Simulation summary

Task: estimate the DD-r2SCANH with spin-orbit coupling result for ScTlO₂ [Pmmn].
Answer: energy by which the lowest direct gap exceeds the band gap with the DD-r2SCANH functional 0.00 eV